Simulation summary

When Hf₂TaSi₂ (space group P4/mbm, no. 127) is calculated with DFT (r2SCAN), the states at Fermi level with spin-orbit coupling is 0.33 per eV per atom and the cohesive energy with spin-orbit coupling is 6.62 eV/atom.
When Ni₂Rh₅Pt (space group I4/mmm, no. 139) is calculated with DFT (r2SCAN), the states at Fermi level with spin-orbit coupling is 1.00 per eV per atom and the cohesive energy with spin-orbit coupling is 5.08 eV/atom.
We ran DFT (r2SCAN) on Ca₄AuZn₂ (space group I4/mmm, no. 139) and found that its states at Fermi level with spin-orbit coupling is 0.58 per eV per atom.
When Hf₂NiSi (space group P2₁/m, no. 11) is calculated with DFT (r2SCAN), the states at Fermi level with spin-orbit coupling is 0.63 per eV per atom and the cohesive energy with spin-orbit coupling is 6.03 eV/atom.